Simulation summary

Q: What does r2SCAN+U give for trigonal MoZnNaF6 [P-31c]?
A: The enthalpy of formation is -2.78 eV atom⁻¹.

Task: estimate the r2SCAN meta-GGA result for orthorhombic PtPdCa2Ge4 [Amm2].
Answer: enthalpy of formation -0.67 eV atom⁻¹

Task: estimate the r2SCAN meta-GGA result for tetragonal CsPO2N2H4 [P43212].
Answer: enthalpy of formation -1.16 eV atom⁻¹

Q: What does r2SCAN meta-GGA give for tetragonal Mn2BaGe2 [I4/mmm]?
A: The enthalpy of formation is -0.49 eV atom⁻¹.

Task: estimate the r2SCAN meta-GGA result for orthorhombic Au3Mg2Ba [Cmcm].
Answer: enthalpy of formation -0.67 eV atom⁻¹

Q: What does r2SCAN meta-GGA give for cubic TiCd6O8 [Fm-3m]?
A: The enthalpy of formation is -1.64 eV atom⁻¹.

Task: estimate the r2SCAN meta-GGA result for trigonal Mo2Tl3NaO8 [P-3m1].
Answer: enthalpy of formation -1.82 eV atom⁻¹

Task: estimate the r2SCAN+rVV10 result for monoclinic CuRbCl4 [C2/c].
Answer: enthalpy of formation -1.22 eV atom⁻¹

Q: What does r2SCAN meta-GGA give for TiMn6Sn6 [P6/mmm]?
A: The enthalpy of formation is -0.06 eV atom⁻¹.

Task: estimate the r2SCAN+rVV10 result for Ba3CaP2Br2 [Cm].
Answer: enthalpy of formation -1.81 eV atom⁻¹

Task: estimate the r2SCAN meta-GGA result for monoclinic ScAgF4 [P21/c].
Answer: enthalpy of formation -3.21 eV atom⁻¹

Q: What does r2SCAN meta-GGA give for hexagonal PbAgHo [P63mc]?
A: The enthalpy of formation is -0.50 eV atom⁻¹.